1. VFeF6 (space group R-3): r2SCAN meta-GGA (remark: doubtful: the run may have ended in a false, metastable or unconverged electronic or spin state; without LO-TO splitting) highest zone-center phonon frequency 570 cm⁻¹
2. CsRbHOI (space group Cm, monoclinic): r2SCAN meta-GGA (remark: without LO-TO splitting) highest zone-center phonon frequency 3793 cm⁻¹
3. Sc3As2S (space group Immm), -2% biaxial strain in the (100) plane: r2SCAN meta-GGA (remark: without LO-TO splitting) highest zone-center phonon frequency 306 cm⁻¹
4. CrCu8 (space group I4/mmm): DFT (PBEsol) (remark: without LO-TO splitting) highest zone-center phonon frequency 257 cm⁻¹